DFT results

| Compound | Symmetry | Theory | Remark | Energy at which direct absorption first reaches 1 per micrometre [eV] | Computed absorption onset energy minus bandgap [eV] | Energy at which direct absorption first reaches 10 per micrometre [eV] | Direct optical absorption coefficient α at λ = 589 nm [per μm] | Limiting efficiency of a 0.5-micrometre-thick solar cell based on the direct absorption spectrum [%] |
|---|---|---|---|---|---|---|---|---|
| C14H32Br6P2Se | P-1 | r²SCAN+rVV10 shifted to the HSE06 gap | - | 3.25 | 0.11 | 3.96 | 0.00 | 2.2 |
| Fr2Se2O5 | Cm | r²SCAN+rVV10 shifted to the HSE06 gap | - | 5.08 | 0.17 | 5.18 | 0.00 | 0.0 |
| tetragonal InPbRbCl$_{4}$ | I4mm | r²SCAN+rVV10 shifted to the HSE06 gap | - | 3.39 | 0.01 | 4.01 | 0.00 | 1.7 |
| trigonal InMgKBr$_{6}$ | P$\bar{3}$1c | r²SCAN+rVV10 shifted to the HSE06 gap | - | 4.16 | 0.05 | 4.40 | 0.00 | 0.0 |
| tetragonal lanthanum scandate (LaScO$_{3}$) | I4/mcm | r²SCAN shifted to the HSE06 gap | - | 5.51 | 0.82 | 5.76 | 0.00 | 0.0 |
| orthorhombic NpMgO$_{4}$ | Cmmm | r²SCAN shifted to the HSE06 gap | - | 4.05 | 0.91 | 4.23 | 0.00 | 0.6 |
| monoclinic TmHo$_{2}$K$_{3}$Se$_{6}$ | C2/m | r²SCAN+rVV10 shifted to the HSE06 gap | 4f levels left out | 3.62 | 0.88 | 3.71 | 0.00 | 0.6 |
| triclinic C$_{12}$H$_{18}$NiO$_{4}$ | P$\bar{1}$ | r²SCAN+rVV10 shifted to the HSE06 gap | - | 4.05 | 0.40 | 4.54 | 0.00 | 0.0 |
| Li4FeSi2O7 | Cc | r²SCAN+U shifted to the HSE06 gap | - | 4.22 | 0.34 | 6.69 | 0.00 | 0.0 |
| trigonal NpFeBr$_{6}$ | P$\bar{3}$1m | r²SCAN+U+rVV10 shifted to the HSE06 gap | - | 3.07 | 0.35 | 3.21 | 0.00 | 3.9 |
| monoclinic AgGeF$_{5}$ | C2/c | r²SCAN shifted to the HSE06 gap | - | 5.02 | 0.65 | 7.88 | 0.00 | 0.0 |
| orthorhombic rubidium molybdenyl iodate (RbMoO$_{3}$(IO$_{3}$)) | Pna2$_{1}$ | r²SCAN shifted to the HSE06 gap | - | 3.83 | 0.07 | 4.36 | 0.00 | 0.2 |